First-principles data

a single interstitial Ta atom in a-Ti₃₈B₂₅N₃₇ (relaxation started from the biggest holes in the network, averaged over sites) was studied in r2SCAN meta-GGA (remark: a learned potential made the glass), where its electrons lost by Ta at its resting site (Bader analysis) equals 1.56 e, its volume assigned to tantalum at rest by Bader partitioning of the charge density equals 13.0 Å3, its magnetic moment of Ta at rest equals 0 μB and its minimum interatomic distance to Ta at its resting site equals 2.06 Å. the product complex of the gas-phase protolysis Ir(cod)Cp + HI → Ir(cod)I + CpH (singlet; cod: 1,5-cyclooctadiene) was studied in ωB97M-V//ωB97X-D3(BJ) (remark: not checked against measurements), where its H − H(separated reactants) at 298 K equals -48.3 kJ/mol. Within PBEsol on HSE06 geometries, the Sr-Cu pair (Sr_Hf–Cuᵢ) in m-hafnium oxide (charge +2, spin 1/2, about C1 symmetry, nucleus: Hf with 7 O at 2.01 to 2.45 Å, 2.04 Å from the atom with the most spin) (remark: the isotropic part lacks core polarization) is found to have an isotropic hyperfine coupling constant of ¹⁷⁷Hf of -16.1 MHz and a dipolar ¹⁷⁷Hf hyperfine coupling constant T (A∥ = a_iso + 2T) of -0.77 MHz. The reaction Cu(OCH3)* → Cu vacancy + Cu(OCH3)(g) at a top Cu atom (originally bonded to 3 Cl) on CuCl (110) (surface unit cell of 1.60 nm²) was studied in rev-vdW-DF2//r2SCAN+rVV10 (remark: not checked against measurements; the whole slab distorted, so it may not be the real surface), where its E_des of the etch product equals 2.89 eV. One NH3 molecule in hydrogenated amorphous silicon carbonitride (SiCN:H) with 21% H (modelled as Si46N32C26H28) (at one cell's bottleneck, in a ring of 10 Si, 6 C and 4 N atoms, centred 1.79 Å from the nearest atom of the undisturbed glass, closest contact H to N 1.85 Å) was studied in transition-state theory on r2SCAN+rVV10 (remark: not checked against measurements; the glass is a bond-switching model; for the intact gas, which may also react with the glass; uncertain by an order of magnitude or more; a real film may be far more permeable), where its log_10 of the 200 °C dilute-gas permeability through that cell, expressed in mol s⁻¹ m⁻¹ Pa⁻¹ equals -20.4 and its log_10 of the 400 °C dilute-gas permeability through that cell, expressed in mol s⁻¹ m⁻¹ Pa⁻¹ equals -18.8. Within PBEsol on HSE06 geometries, interstitial H (charge +1; 0.4 Å into the amorphous SiO2 from the interface; nearest its centre are H at 0.0 Å, Si at 1.5 Å and O at 2.4 Å) in a stack of SiO₂ on the (001) surface of Si₀.₇₅Ge₀.₂₅ constrained in plane to the silicon lattice (remark: atoms' shifts narrowly missed their lab check; one small model of the interface; the alloy is an ordered stand-in; includes a wider rearrangement of the stack) is found to have a defect-induced initial-state Si 2p CLS of a single atom at 3.0 Å from the centre of the defect of 0.88 eV, a defect-induced initial-state Si 2p CLS of a single atom at 3.1 Å from the centre of the defect of 1.38 eV, a defect-induced initial-state O 1s CLS of a single atom at 3.1 Å from the centre of the defect of 0.30 eV, a mean initial-state Si 2p core-electron binding energy shift (ΔCEBE) induced by the defect on 2 atoms lying 3.2 Å from its centre of 0.33 eV, a defect-induced initial-state Si 2p CLS of a single atom at 3.4 Å from the centre of the defect of 0.34 eV and a defect-induced initial-state O 1s CLS of a single atom at 3.4 Å from the centre of the defect of 0.29 eV. Within r2SCAN meta-GGA, a Zn atom (bonded to 4 O at 1.87 to 2.11 Å) in non-crystalline In–Ga–Zn oxide with [In]:[Ga]:[Zn] = 1:4:1 (quenched, defect-free, sample ID 5) (remark: such values missed their lab check; a learned potential made the glass) is found to have a ⁶⁷Zn quadrupolar coupling constant C_Q of -31.3 MHz and an asymmetry ηQ of the quadrupole coupling tensor of 0.48. Within RPBE, a single Fe adatom at a close-packed step of Au(100) (remark: the same calculation in r2SCAN+rVV10 missed its lab check on barriers) is found to have a terrace migration energy for hopping, upper terrace of 0.899 eV, an activation energy for adatom hopping along the foot of the step of 0.481 eV, an activation energy for hopping down over the step edge, starting at the upper edge of 1.041 eV, a step-edge (Ehrlich–Schwoebel) barrier for interlayer hopping, descent saddle minus terrace saddle of 0.166 eV, a step-down diffusion barrier via atomic exchange, relative to the upper-edge site of 0.130 eV and an EES (exchange), descent saddle relative to terrace saddle of -0.745 eV. a short-circuited TiN(111)/Hf₀.₅Zr₀.₅O₂(001)/TiN(111) capacitor with a polar Pca2_1 film and N-terminated electrodes (8 cation planes thick, ordered alloy, rock-salt TiN strained to fit the film, abrupt single-domain model, polarization counted from cubic fluorite, with 1 O removed for each outermost cation at its top interface, polarized away from the top interface, at the interface that the polarization points toward) was studied in r2SCAN+rVV10 (remark: not checked against measurements; the film reconstructed here), where its area-normalised count of contacts from film hafnium to electrode titanium equals 11.4 per nm², its shortest Hf(film)–Ti(electrode) distance equals 3.20 Å and its avg. contact length, film Hf to electrode Ti equals 3.52 Å. Within HSE06 on r2SCAN geometries, an O atom (bonded to 4 In at 2.12 to 2.36 Å) in amorphous InGaO_x (In/Ga = 2/1) (quenched, defect-free, sample ID 7) (remark: such values missed their lab check; a learned potential made the glass) is found to have a ¹⁷O quadrupolar coupling constant C_Q of 2.64 MHz. Within r2SCAN+rVV10, the reaction LaH* + 2 Cl* → La vacancy + LaHCl2(g) at a top La atom (originally bonded to 8 Cl) on LaCl₃ (10-10) (surface unit cell of 1.96 nm²) (remark: not checked against measurements) is found to have an E_des of the etch product of 5.07 eV. Within optB88-vdW//rev-vdW-DF2, the reaction Ru(cymene)(chd)* + O* → Ru(cymene)* + cyclo[CH(O)CH2CH2CHCHCH]* on Ru(10-15) precovered with 5.9 O per nm² (1.69 nm² cell, chd: 1,3-cyclohexadiene, cymene: p-cymene) (remark: the same calculation in rev-vdW-DF2 missed its lab check on clean surfaces' barriers; the barrier may be far too high, as the path may not begin at the reactant's lowest pose; the layer rearranges into a higher form than its reference, and a lower one may exist; the search may have missed a lower arrangement of the layer; a lower path, on which other bonds change too, may exist; the clean surface was searched harder than the layer; an earlier saddle may be higher; the clean surface's cell may differ in width; the clean surface's value is doubtful) is found to have a transition-state destabilization relative to the clean surface, both energies referenced to the gas (positive = less stable) of 3.43 eV. Within G0W0@ωB97X-D3(BJ)//ωB97X-D3(BJ), gaseous Te(vinyl)Cl (name: chloro(vinyl)tellurium) (remark: not checked against measurements) is found to have a binding energy of occupied level 8, counted from the highest, with levels of like energy grouped of 16.0 eV, a binding energy of occupied level 9, counted from the highest, with levels of like energy grouped of 18.5 eV, a binding energy of occupied level 10, counted from the highest, with levels of like energy grouped of 20.5 eV, a binding energy of occupied level 11, counted from the highest, with levels of like energy grouped of 24.6 eV and a binding energy of occupied level 12, counted from the highest, with levels of like energy grouped of 25.4 eV. Within rev-vdW-DF2, Rh(hfac)(CO)2 adsorbed on Rh(111) precovered with 23.5 B per nm² (1.57 nm² cell, hfac: hexafluoroacetylacetonate) (remark: the surface itself rearranges; the layer has a lower arrangement that the search missed; the search may have missed a lower arrangement of the layer) is found to have a net adsorbate charge (Bader partitioning of the electron density) of -2.26 e, a ΔΦ (after minus before adsorption) of 0.32 eV and a highest harmonic wavenumber of the adsorbate of 2968 cm^-1. Within HSE06 hybrid DFT, the Be-Mg pair (Be_Si–Mg_Si) in 4H-silicon carbide (lowest-energy configuration for each charge state) (remark: the spin is unsure; not checked against measurements) is found to have a relaxation volume ΔV_rel of the -2 charge state, Fermi energy at the valence band edge of 5.7 Å3, a relaxation volume ΔV_rel of the -2 charge state, Fermi energy at the conduction band edge of 5.0 Å3, a strain derivative of the defect formation energy, dE_f/dε, for biaxial tension in the (001) plane, q = -2, EF at the VBM of -14 meV/%, a rate of change of the formation energy with uniaxial-stress tensile strain along [100], q = -2, Fermi energy at the valence band edge, lowest value over orientations of -76 meV/% and a strain coefficient of the formation energy (tension positive) for uniaxial loading along [100] with free lateral relaxation, most positive over orientations, charge -2, Fermi level at EV of 121 meV/%. An O atom (bonded to 3 In and 1 Zn at 2.05 to 2.24 Å) in amorphous In-Ga-Zn oxide (In:Ga:Zn = 5:1:6) (defect-free, quenched sample 6) was studied in r2SCAN meta-GGA (remark: such values missed their lab check; a learned potential made the glass), where its ¹⁷O quadrupolar coupling constant C_Q equals 2.41 MHz and its asymmetry ηQ of the quadrupole coupling tensor equals 0.88.